DFT results

crystal  space group  system  functional  remark  result
Al5AsSb4  Imm2  -  hybrid DFT (HSE06)  -  energy of formation -0.34 eV/atom
Al1 In2 Ir2 Ni1 Ti3  -  film with its surfaces parallel to the (010) planes, around 13 Å in thickness, indices relative to the ordered structure's axes, outermost In exchanged for Mg  DFT (LDA)  doubtful: the average over energy may be far from the value at the Fermi level itself, and can even change the other way  density of states within about 0.2 eV of the Fermi level 0.831 states/eV per atom